DFT results

- orthorhombic TiV2Si6 (C222, no. 21): r²SCAN formation energy -0.48 eV/atom
- hexagonal Pt2SnSi2 (P63/mmc, no. 194): r²SCAN volume 17.6 Å³/atom